First-principles data

TiPtS₂Te₂ (P2/m) was studied in rev-vdW-DF2, where its density of states within about 0.2 eV of the Fermi level equals 0.381 states/eV per atom.
CdAuP (P6₃/mmc) was studied in BLYP, where its density of states within about 0.2 eV of the Fermi level equals 0.469 states/eV per atom.
Within vdW-DF2, Ir₄AgCu (Amm2) (+1.2% [010] uniaxial strain) is found to have a density of states within about 0.2 eV of the Fermi level of 1.274 states/eV per atom.
Within GAM, Ba₅CuZn₄ (P4/mmm) is found to have a density of states within about 0.2 eV of the Fermi level of 0.971 states/eV per atom.
Within DFT (r2SCAN), In₄SbSe₃ (I4/mmm) ((001) biaxial strain, ε∥ = +1%, ε⊥ = 0) is found to have a density of states within about 0.2 eV of the Fermi level of 0.362 states/eV per atom, an energy relative to the unstrained cell of 1.949 meV/atom and a mean in-plane stress, positive in tension of 1.236 GPa.
V₃Nb₂Al (P4/mmm) was studied in TM, where its density of states within about 0.2 eV of the Fermi level equals 0.976 states/eV per atom.
ZrPtSe₃Te (Cm) was studied in DFT-LDA, where its density of states within about 0.2 eV of the Fermi level equals 0.249 states/eV per atom.
Within DFT (r2SCAN), Sn (tin) (R-3m) is found to have a density of states within about 0.2 eV of the Fermi level of 0.524 states/eV per atom, a mean Fermi velocity of 13.30 10⁵ m/s, an elastic constant C11 of 47.29 GPa, an elastic constant C12 of 55.51 GPa, an elastic constant C13 of 45.28 GPa and an elastic constant C33 of 74.58 GPa.
UNi₄Zn (F-43m) ((001)-plane biaxial strain: +2.4%) was studied in DFT (r2SCAN), where its density of states within about 0.2 eV of the Fermi level equals 0.967 states/eV per atom, its energy relative to the unstrained cell equals 10.22 meV/atom and its mean in-plane stress, positive in tension equals 5.132 GPa.
Within LAK, MoSi2-type Ti₂Pd (shear strain of +2.25% between the [100] and [001] directions) is found to have a density of states within about 0.2 eV of the Fermi level of 0.583 states/eV per atom and a mean Fermi velocity of 4.559 10⁵ m/s.
Sr₂Zn₃Al (P-6m2) ((11-20) biaxial strain, ε∥ = +2%, ε⊥ = 0) was studied in DFT (PBEsol), where its density of states within about 0.2 eV of the Fermi level equals 0.653 states/eV per atom and its mean in-plane stress, positive in tension equals 1.748 GPa.
Within DFT (PBEsol), Sc₃Sn₃Si₂ (P-62m) is found to have a density of states within about 0.2 eV of the Fermi level of 0.578 states/eV per atom.
Within AM05, MnP-type tungsten phosphide (Pnma) is found to have a density of states within about 0.2 eV of the Fermi level of 0.404 states/eV per atom.
HfZrTa₂NbC₅ (Imm2) ((001)-plane biaxial strain: +1.5%) was studied in DFT (PBEsol), where its density of states within about 0.2 eV of the Fermi level equals 0.317 states/eV per atom, its energy relative to the unstrained cell equals 9.972 meV/atom and its mean in-plane stress, positive in tension equals 9.018 GPa.
Sc2AsTe (R-3m) (+3% uniaxial strain along [11-20], other dimensions held) was studied in DFT-LDA, where its density of states within about 0.2 eV of the Fermi level equals 0.473 states/eV per atom, its mean Fermi velocity equals 4.618 10⁵ m/s, its energy relative to the unstrained cell equals 8.897 meV/atom and its uniaxial stress, positive in tension equals 4.233 GPa.
Within DFT (PBEsol), VCoGe (I4mm) is found to have a density of states within about 0.2 eV of the Fermi level of 0.732 states/eV per atom, a mean Fermi velocity of 1.881 10⁵ m/s, a shear modulus (Hill average) of 74.86 GPa, a Young's modulus (Hill average) of 200.5 GPa, an elastic constant C11 of 304.1 GPa and an elastic constant C12 of 140.1 GPa.
Within hybrid DFT (HSE06), Ta₂Cu₃ (P4/nmm) is found to have a density of states within about 0.2 eV of the Fermi level of 0.581 states/eV per atom.
Ti₆MoCu (Pmmm) was studied in DFT (PBEsol), where its density of states within about 0.2 eV of the Fermi level equals 1.260 states/eV per atom, its shear modulus (Hill average) equals 50.36 GPa, its Young's modulus (Hill average) equals 134.0 GPa, its Poisson's ratio (Hill average) equals 0.330, its longitudinal speed of sound in a polycrystal equals 5.782 km/s and its transverse speed of sound in a polycrystal equals 2.910 km/s.
BaZnCd₆ (P4/mmm) ((110)-plane biaxial strain: +2%) was studied in r2SCAN+SOC, where its density of states within about 0.2 eV of the Fermi level equals 0.455 states/eV per atom.
Sc2Ni6B (Fm-3m) was studied in DFT (PBEsol), where its density of states within about 0.2 eV of the Fermi level equals 0.699 states/eV per atom, its elastic constant C11 equals 238.6 GPa, its elastic constant C12 equals 150.8 GPa and its elastic constant C44 equals -17.24 GPa.
Within PBEsol+SOC, RuFeP₂ (P2₁/m) ((001)-plane biaxial strain: +1%) is found to have a density of states within about 0.2 eV of the Fermi level of 0.492 states/eV per atom, a largest spin moment on one atom of 0.308 μB and a largest orbital moment on one atom, in size of 0.003 μB.
Ti₃MoN₄ (R-3m) ((0001)-plane biaxial strain: +3%) was studied in WC, where its density of states within about 0.2 eV of the Fermi level equals 0.510 states/eV per atom.
IrMn₃Ag₂ (Pm) was studied in optB88-vdW, where its density of states within about 0.2 eV of the Fermi level equals 0.692 states/eV per atom, its spin polarisation near the Fermi level equals -10.34 % and its largest spin moment on one atom equals 3.714 μB.
TaNbInB (P-3m1) (lattice parameters set to TaNbInC values) was studied in DFT (PBEsol), where its density of states within about 0.2 eV of the Fermi level equals 0.227 states/eV per atom, its shear modulus (Hill average) equals 111.7 GPa, its Young's modulus (Hill average) equals 282.2 GPa, its elastic constant C11 equals 335.8 GPa, its elastic constant C12 equals 136.4 GPa and its elastic constant C13 equals 128.9 GPa.
CaMgSb (I4/mmm) (-2% [001] uniaxial strain) was studied in DFT (PBEsol), where its density of states within about 0.2 eV of the Fermi level equals 0.259 states/eV per atom, its energy relative to the unstrained cell equals 3.261 meV/atom and its uniaxial stress, positive in tension equals -1.990 GPa.
KCd₂Hg₂As₃ (R-3m) was studied in DFT (PBEsol), where its density of states within about 0.2 eV of the Fermi level equals 0.061 states/eV per atom.
CoRu₂Sb (Fm-3m) ((111)-plane biaxial strain: +3%) was studied in DFT (PBEsol), where its density of states within about 0.2 eV of the Fermi level equals 1.046 states/eV per atom, its mean Fermi velocity equals 2.115 10⁵ m/s, its spin polarisation near the Fermi level equals -43.62 %, its largest spin moment on one atom equals 1.829 μB, its magnetocrystalline anisotropy (positive for an easy axis) equals -0.045 meV/atom and its magnetocrystalline anisotropy per volume (positive for an easy axis) equals -0.495 MJ/m³.
Within DFT (PBEsol), CoPdPt (Imm2) is found to have a density of states within about 0.2 eV of the Fermi level of 0.940 states/eV per atom, a mean Fermi velocity of 3.486 10⁵ m/s, a spin polarisation near the Fermi level of -54.18 % and a largest spin moment on one atom of 1.971 μB.
CaIrPb₂ (Cmcm) ((001)-plane biaxial strain: +2%) was studied in DFT (PBEsol), where its density of states within about 0.2 eV of the Fermi level equals 0.505 states/eV per atom, its energy relative to the unstrained cell equals 4.114 meV/atom and its mean in-plane stress, positive in tension equals 1.402 GPa.
Within hybrid DFT (HSE06), Ti₃V₃C₄ (P3m1) is found to have a density of states within about 0.2 eV of the Fermi level of 0.293 states/eV per atom, a spin polarisation near the Fermi level of 15.31 % and a largest spin moment on one atom of 0.949 μB.
MnCo₇ (Fm-3m) ((001)-plane biaxial strain: +1%) was studied in DFT (PBEsol), where its density of states within about 0.2 eV of the Fermi level equals 1.464 states/eV per atom, its spin polarisation near the Fermi level equals -20.40 %, its largest spin moment on one atom equals 1.950 μB, its magnetocrystalline anisotropy (positive for an easy axis) equals -0.001 meV/atom, its magnetocrystalline anisotropy per volume (positive for an easy axis) equals -0.018 MJ/m³ and its orbital moment of the most magnetic element equals 0.017 μB.
Within rVV10, NpH2 (Fm-3m) (+2.4% biaxial strain in the (001) plane, other dimensions held) (remark: not the ground state) is found to have a density of states within about 0.2 eV of the Fermi level of 1.391 states/eV per atom, a mean Fermi velocity of 1.302 10⁵ m/s, a spin polarisation near the Fermi level of 73.15 %, a largest spin moment on one atom of 3.166 μB, an energy relative to the unstrained cell of 7.444 meV/atom and a mean in-plane stress, positive in tension of 3.570 GPa.